First-principles data

formula & system & functional & remark & result \\
\hline
methylated amorphous SiO$_{2}$ as a model for SiOCH, with 2.8 Si–CH$_{3}$ nm⁻² and 1.4 OH nm⁻² & reaction O-H* + AlCl3 → O-AlCl2* + HCl, 1.45 nm² slab cell, gas phase at 10 Pa & transition-state theory on rev-vdW-DF2//r2SCAN+rVV10 & this method missed its lab check on sticking probabilities; a lower path may exist; one patch of a glass that a learned potential made; the slab may have a lower form & lg(r$_{net}$ / s⁻¹) per site, competing pathways excluded, T = 150 °C 4.3; lg(r$_{net}$ / s⁻¹) per site, competing pathways excluded, T = 250 °C 4.3; lg(r$_{net}$ / s⁻¹) per site, competing pathways excluded, T = 350 °C 4.1; lg(r$_{net}$ / s⁻¹) per site, competing pathways excluded, T = 450 °C 3.8 \\
bare Ru(0001) & reaction Hf(NMe2)4 → C8H23HfN4* + H* (by C-H scission; Hf(NMe2)4 = tetrakis(dimethylamido)hafnium) at a full inhibitor layer of butanoic acid (bound by nPrCOOH → C4H7O2* + ½ H2; 6.3 per nm²), 1.57 nm² cell, gas at 10 Pa & transition-state theory on optB88-vdW//r2SCAN+rVV10 & not checked against measurements; from a constrained structure, not a true saddle; the final products' energy is unknown; the inhibitors move aside, over an unknown barrier; with estimated vibrations & lg(r$_{net}$ / s⁻¹) per site, competing pathways excluded, T = 150 °C -87.5; lg(r$_{net}$ / s⁻¹) per site, competing pathways excluded, T = 250 °C -72.0; lg(r$_{net}$ / s⁻¹) per site, competing pathways excluded, T = 350 °C -61.5 \\
a-HfO$_{2}$ with a surface OH coverage of 6.7 per nm² & reaction O-H* + Hf(NMe2)4 → O-Hf(NMe2)3* + HNMe2 (Hf(NMe2)4 = tetrakis(dimethylamido)hafnium) at a full inhibitor layer of methanesulfonic acid (bound by MeSO3H + OH* → CH3SO3* + H2O; 4.2 per nm²), 1.19 nm² slab cell, gas phase at 10 Pa & transition-state theory on HSE06-D3(BJ)//r2SCAN+rVV10 & not checked against measurements; a surface atom is drawn up, over an unknown barrier; from a constrained structure, not a true saddle; one patch of a glass that a learned potential made; other bonds change too; the top may be a constrained point on the way into the layer; with estimated vibrations & lg(r$_{net}$ / s⁻¹) per site, competing pathways excluded, T = 150 °C -13.3; lg(r$_{net}$ / s⁻¹) per site, competing pathways excluded, T = 250 °C -12.2; lg(r$_{net}$ / s⁻¹) per site, competing pathways excluded, T = 350 °C -11.5 \\
amorphous Si$_{3}$N$_{4}$, surface groups: 4.3 NH$_{2}$/nm² + 4.3 NH/nm² & reaction N-[C4H8O]* + Ru(EtCp)2 → N-Ru(EtCp)* + [C4H8O]EtCp* (Ru(EtCp)2 = bis(ethylcyclopentadienyl)ruthenium) at a full inhibitor layer of butanal (bound by butanal → C4H8O*; 0.9 per nm²), 1.16 nm² slab cell, gas phase at 10 Pa & transition-state theory on rev-vdW-DF2//r2SCAN+rVV10 & not checked against measurements; a structure isn't fully relaxed; from a constrained structure, not a true saddle; its edge-sharing tetrahedra may be unusually reactive; one patch of a glass that a learned potential made; the final products' energy is unknown; the slab has a lower form; with estimated vibrations & lg(r$_{net}$ / s⁻¹) per site, competing pathways excluded, T = 150 °C -57.4; lg(r$_{net}$ / s⁻¹) per site, competing pathways excluded, T = 250 °C -46.7; lg(r$_{net}$ / s⁻¹) per site, competing pathways excluded, T = 350 °C -39.5 \\
clean W(110) surface & reaction HfCp2Cl2 → C10H9Cl2Hf* + H* (by C-H scission; HfCp2Cl2 = dichlorobis(cyclopentadienyl)hafnium) at a full inhibitor layer of acetic acid (bound by AcOH → C2H3O2* + ½ H2; 7.4 per nm²), 1.48 nm² slab cell, gas phase at 10 Pa & transition-state theory on r2SCAN+rVV10 & not checked against measurements; from a constrained structure, not a true saddle; the final products' energy is unknown; the inhibitors move aside, over an unknown barrier; with estimated vibrations & lg(r$_{net}$ / s⁻¹) per site, competing pathways excluded, T = 150 °C -68.5; lg(r$_{net}$ / s⁻¹) per site, competing pathways excluded, T = 250 °C -55.8; lg(r$_{net}$ / s⁻¹) per site, competing pathways excluded, T = 350 °C -47.1 \\